Computed values

crystal  case  theory  Si-N distance (bond to the leaving group) [Å]  Si-O distance (new bond) [Å]  angle between the new bond and the bond to the leaving group [degrees]
second intermediate in the aqueous cleavage of the Si-N bond of SiF2-NH in the ring SiF2NH(SiH2NH) (a cluster model of silicon nitride) by water  3 further explicit waters, in pure water, associative path; at this point: adduct  B3LYP-D4/C-PCM  2.214  1.645  91